First-principles data

Cs₄Ta₂Ni₃Zn₂As₇ [P-4m2, No. 115] by r2SCAN+rVV10 → enthalpy of formation -0.53 eV/atom
AgAlTe2 [I-42d] by HSEsol → enthalpy of formation -0.47 eV/atom
KMo₂O₅ (001) [Pnma, No. 62] by r2SCAN meta-GGA → H₂ adsorption energy ΔE_ads in the molecular state from r2SCAN -0.07 eV
SrAu2F8 [P2/c] by r2SCAN+rVV10 → calculated E_g 2.79 eV
K₄Cu₂Te₂S [I-42m, No. 121] by r2SCAN meta-GGA → net spin moment 0.00 μB per atom
Zr8AgAl2Pb4N4 [Pm] by r2SCAN meta-GGA → enthalpy of formation -0.93 eV/atom
Y₇CmSi₈O₂₈ [P1, No. 1] by r2SCAN meta-GGA → cell volume per atom 13.0 Å³ per atom
Ir₂ZrAl [P4/mmm, No. 123] by r2SCAN meta-GGA → energy relative to the most stable decomposition products 64 meV per atom, DOS at the Fermi level 0.28 per eV per atom
BeInAlSiP₄ [I-4, No. 82] by r2SCAN meta-GGA → density 3.21 g/cm³, energy relative to the most stable decomposition products 36 meV per atom, E_coh 3.97 eV/atom
Nb₅Se₄ [I4/m, No. 87] by r2SCAN+rVV10 → density 7.69 g/cm³, energy relative to the most stable decomposition products 1 meV per atom, E_coh 5.78 eV/atom, DOS at the Fermi level 0.53 per eV per atom
Cs2AgCl3 [Pnma] by r2SCAN+rVV10 → CBM effective mass 0.47 m_e
TaNbSi₄ [Amm2, No. 38] by r2SCAN+rVV10 → cell volume per atom 14.9 Å³ per atom